First-principles data

Ca2PtAu (Fm-3m), (111) slab
functional: r2SCAN
surface formation energy: 0.80 J/m2

YMgPb (I4/mmm), (112) slab
functional: PBE
surface formation energy: 0.77 J/m2

perovskite CaNiH3, (110) slab, nonmagnetic calculation
functional: r2SCAN+rVV10
surface formation energy: 1.12 J/m2

GaZrSe (Pnma), (100) surface
functional: r2SCAN+rVV10
surface formation energy: 1.21 J/m2

CsTh2Te6 (Amm2), (001) slab
functional: PBE
surface formation energy: 0.17 J/m2

GeVSe (P4/nmm), (001) slab
functional: r2SCAN
surface formation energy: 0.45 J/m2

Pt2B2N (I4/mmm), (112) slab
functional: PBE
surface formation energy: 0.91 J/m2

LaTiNb3 (P4/nmm), (001) slab
functional: PBE
surface formation energy: 0.67 J/m2

K3ScAs2 (Ibam), (100) surface
functional: r2SCAN+rVV10
surface formation energy: 0.29 J/m2

CsPt4Ge4 (I4/m), (110) slab
functional: PBE
surface formation energy: 0.62 J/m2

BaPt2As2 (P4/nmm), (110) surface
functional: r2SCAN
surface formation energy: 0.66 J/m2

YbGeTe2 (Fd-3m), (100) surface
functional: r2SCAN+rVV10
surface formation energy: 0.46 J/m2

TiFeRuSi (F-43m), (110) slab, nonmagnetic calculation
functional: r2SCAN
surface formation energy: 2.78 J/m2

RbLa2H2S2 (P-3m1), (01-13) surface
functional: r2SCAN
surface formation energy: 0.56 J/m2

cubic CsPbF3 (Pm-3m), (310) surface
functional: r2SCAN
surface formation energy: 0.18 J/m2

orthorhombic perovskite potassium metaniobate, (011) slab
functional: r2SCAN+rVV10
remark: may be polar
surface formation energy: 1.02 J/m2

CaAu (Cmcm), (111) surface
functional: PBE
surface formation energy: 0.58 J/m2

Ba2Pt (P63/mmc), (0001) slab
functional: PBE
surface formation energy: 0.10 J/m2

PtPb (P63/mmc), (10-10) slab
functional: PBE
surface formation energy: 0.60 J/m2

La2C2Te (P21/c), (10-1) slab
functional: r2SCAN+rVV10
surface formation energy: 0.74 J/m2

BaSi2 (P6/mmm), (11-21) surface
functional: r2SCAN+rVV10
surface formation energy: 0.58 J/m2

SrLuPt2 (Pm-3m), (110) slab
functional: r2SCAN
surface formation energy: 0.94 J/m2

L10 VPt, (102) slab
functional: PBE
surface formation energy: 2.59 J/m2

Pa (I4/mmm), (321) surface
functional: r2SCAN
surface formation energy: 1.78 J/m2